compound; symmetry; case; method; remark; result; experimental value
Nb₂CN; Imma, orthorhombic; -; GGA-PBEsol; -; density of states within about 0.4 eV of the Fermi level 0.372 states/eV per atom; -
W₁₂TaMo; P-1, triclinic; -; revTPSS; -; density of states within about 0.4 eV of the Fermi level 0.430 states/eV per atom; -
Mn2TeSe; P3m1; spins ferromagnetic; GGA-PBEsol; doubtful; "density of states within about 0.4 eV of the Fermi level 0.477 states/eV per atom; spin polarisation near the Fermi level -36.48 %"; -
Ti₃Al₃C₅; P6₃/mmc, hexagonal; -; vdW-DF-C09; -; density of states within about 0.4 eV of the Fermi level 0.135 states/eV per atom; -
PbSi₂Ge₃; I-4m2, tetragonal; Imm2 order; PW91; -; density of states within about 0.4 eV of the Fermi level 0.130 states/eV per atom; -
TaNb₃O₈; P2/m, monoclinic; -; SCAN; -; density of states within about 0.4 eV of the Fermi level 0.412 states/eV per atom; -
W₃NbS₈; P-6m2, hexagonal; -; LDA+SOC; doubtful; density of states within about 0.4 eV of the Fermi level 0.190 states/eV per atom; -
Li₂FeTe₂; P-4m2, tetragonal; no spin; GGA-PBEsol; -; density of states within about 0.4 eV of the Fermi level 1.162 states/eV per atom; -
Mn3NiN; P-4m2; +2.4% biaxial strain in the (001) plane, other dimensions held; GGA-PBEsol; -; "density of states within about 0.4 eV of the Fermi level 0.859 states/eV per atom; largest spin moment on one atom 2.754 μB; energy relative to the unstrained cell 14.12 meV/atom; mean in-plane stress, positive in tension 8.790 GPa"; -
MnFe₂Ni₉; P4/mmm, tetragonal; -; GGA-PBE; -; "density of states within about 0.4 eV of the Fermi level 0.841 states/eV per atom; spin polarisation near the Fermi level -40.42 %; largest spin moment on one atom 3.344 μB"; -
HfWO₄; Pc, monoclinic; +4.5% shear strain between [001] and [010]; r²SCAN; doubtful: the average over energy may be far from the value at the Fermi level itself, and can even change the other way; density of states within about 0.4 eV of the Fermi level 0.326 states/eV per atom; -
Mo₃NbS₄Se₄; P3m1, trigonal; -; GGA-PBEsol; doubtful; density of states within about 0.4 eV of the Fermi level 0.210 states/eV per atom; -
Pt₅Ni₃Ge₂Si₆; Pm, monoclinic; +2.25% uniaxial strain along [100]; vdW-DF; -; density of states within about 0.4 eV of the Fermi level 0.308 states/eV per atom; -
PdCo₂GeSi₂; P4mm, tetragonal; at 4 GPa; r²SCAN; doubtful; "density of states within about 0.4 eV of the Fermi level 0.391 states/eV per atom; spin polarisation near the Fermi level -28.69 %"; -
Ti₆AlSiC₄; P-6m2, hexagonal; -; revPBE; -; density of states within about 0.4 eV of the Fermi level 0.314 states/eV per atom; -
MoMnN; Fdd2, orthorhombic; -; GGA-PBE; -; "density of states within about 0.4 eV of the Fermi level 0.737 states/eV per atom; spin polarisation near the Fermi level 23.24 %; largest spin moment on one atom 2.317 μB; energy relative to the I-4m2 order 34.26 meV/atom"; -
TaHf₂C₂Si; P3m1, trigonal; -; GGA-PBEsol; -; density of states within about 0.4 eV of the Fermi level 0.316 states/eV per atom; -
MgCo₆Ge₆; P6/mmm, hexagonal; +3% biaxial strain in the (0001) plane, other dimensions held; GGA-PBEsol; -; "density of states within about 0.4 eV of the Fermi level 0.606 states/eV per atom; mean in-plane stress, positive in tension 10.38 GPa"; -
TiVO₄; I4₁md, tetragonal; -; revPBE; -; "density of states within about 0.4 eV of the Fermi level 0.298 states/eV per atom; spin polarisation near the Fermi level 94.23 %; largest spin moment on one atom 0.970 μB"; -
Hg4Cr2As3I3; Pm; spins ferromagnetic; GGA-PBE; -; "density of states within about 0.4 eV of the Fermi level 0.234 states/eV per atom; spin polarisation near the Fermi level 70.71 %; largest spin moment on one atom 3.515 μB"; -
MoIrSiGe; Pmm2, orthorhombic; at 9 GPa; r²SCAN; -; density of states within about 0.4 eV of the Fermi level 0.483 states/eV per atom; -
HfW₅CN₅; P3m1, trigonal; -; GGA-PBE; -; density of states within about 0.4 eV of the Fermi level 0.373 states/eV per atom; -
P₄NI; P3m1, trigonal; -; rev-vdW-DF2; doubtful; density of states within about 0.4 eV of the Fermi level 0.238 states/eV per atom; -
Ag₃CuAu₈; C222, orthorhombic; -; GGA-PBE; doubtful; density of states within about 0.4 eV of the Fermi level 0.280 states/eV per atom; -
TiNb₇N₈; Cmmm, orthorhombic; -; WC; -; density of states within about 0.4 eV of the Fermi level 0.449 states/eV per atom; -
InAg₃O₂; Cmme, orthorhombic; at 2 GPa; GGA-PBEsol; -; density of states within about 0.4 eV of the Fermi level 0.176 states/eV per atom; -
WNbAl₁₀; P312, trigonal; -3% uniaxial strain along [0001], other dimensions held; GGA-PBEsol; doubtful; density of states within about 0.4 eV of the Fermi level 0.294 states/eV per atom; -
TaWN₂; P-6, hexagonal; on the lattice of TaNbN2; optB88-vdW; -; density of states within about 0.4 eV of the Fermi level 0.486 states/eV per atom; -
NaMo6Se8; R-3; -; BLYP; -; density of states within about 0.4 eV of the Fermi level 0.551 states/eV per atom; -
CoFe; C2/m, monoclinic; -; LDA; -; "density of states within about 0.4 eV of the Fermi level 0.789 states/eV per atom; spin polarisation near the Fermi level -60.99 %; largest spin moment on one atom 2.776 μB"; Fe0.5Co0.5 (B2, Pm-3m): ordered moment = 3 μB (for Fe, ordered alloy, approximate value, polarised neutron diffraction)
CoZnO₂; P3m1, trigonal; -; GGA-PBEsol; doubtful; "density of states within about 0.4 eV of the Fermi level 0.540 states/eV per atom; spin polarisation near the Fermi level -76.96 %"; -
MoB₂; P6₃/mmc, hexagonal; at 8 GPa; RPBE; -; density of states within about 0.4 eV of the Fermi level 0.276 states/eV per atom; -